First-principles data

Within HSE06-D3(BJ)//r²SCAN+rVV10, the reaction O-[C3H9Si]* + Ru(acac)3 → O-Ru(acac)2* + [C3H9Si]acac (Ru(acac)3 = tris(acetylacetonato)ruthenium) at a full inhibitor layer of (dimethylamino)trimethylsilane (bound by SiMe3(NMe2) + H* → SiC3H9* + C2H7N; 2.8 per nm²), less one molecule per cell, on OH-terminated amorphous SiO2 (4.1 OH nm⁻²) (in-plane cell area 1.45 nm²) (remark: not checked against measurements; a higher saddle may lie on the way; crowded by its periodic images; one patch of a glass that a learned potential made; the slab has a lower form) is found to have a reaction barrier from the adsorbed state of 3.72 eV.
The etch step (*Si)2(*SiCl)Si• + CHF3(g) → (*Si)2(*SiCl)SiF + CHF2(g) (the dangling bond taking F from CHF3) on Cl-terminated Si(100)-(2×1) (one Cl per dimer atom) (A_cell = 1.18 nm²) was studied in rev-vdW-DF2//r²SCAN+rVV10 (remark: r2SCAN+rVV10 missed its lab check on barriers; semilocal DFT tends to lower or remove radicals' barriers), where its activation energy Ea with respect to the adsorbed reactant state equals 0.74 eV, its barrier height relative to the separated reactants equals 0.57 eV, its E(TS) − E(adsorbed products) equals 0.90 eV and its max(E_later − E_earlier) over all pairs of states on the reaction pathway, desorption included equals 0.74 eV.